* HfTiC (R3m, No. 160): DFT-r2SCAN (remark: doubtful) average distance from the Hf site to its 3 nearest neighbors 2.267 Å